With RPBE//rev-vdW-DF2, we obtain for the reaction Si2H6* → SiH3SiH2* + H* on Mo(110) precovered with 5.3 Cl per nm² (1.12 nm² cell) (remark: the top lies below the separated reactants or products) a transition-state energy relative to the gas-phase reactant of -1.20 eV.

Calculations on a surface Ru atom (bonded to 6 Al and 4 Ru, and to S of the adsorbate; 0.1 Å above the adsorbate-free surface's top heavy atom; one of 2 alike) beside reacted COS (split into CO (on Ru) and S (on Al and Ru)) on bare RuAl(110) (coverage 1.00 per nm²) with r2SCAN on r2SCAN+rVV10 geometries (remark: other products may be lower) yield a ground-state Bader charge of Ru of -1.37 e and a QTAIM charge of Ru in the presence of the core hole, including the hole's charge of -1.31 e.

With r2SCAN+rVV10, we obtain for the polar Pca2₁ phase of Hf0.5Zr0.5O2 with 9.38 cat.% Mg and compensating vacancies on 4.69% of O sites (stress-free, one quasi-random Zr15Hf14Mg3O61 cell) an average Bader charge of Mg of 1.77 e, an average Bader charge of Hf of 2.71 e, an average Bader charge of Zr of 2.69 e and an average Bader charge of O of -1.37 e.

With rev-vdW-DF2//r2SCAN+rVV10, we obtain for the etch step (*Si)2(*SiCl)Si• + IF5(g) → (*Si)2(*SiCl)SiF + IF4(g) (the dangling bond taking F from IF5) on (2×1)-reconstructed Si(100) carrying one Cl on every dimer atom (1.18 nm² cell) (remark: not checked against measurements) an adsorption energy of the reactant in the initial state, negative when bound of -0.23 eV and a reaction energy from the separated reactants to the separated products of -1.91 eV.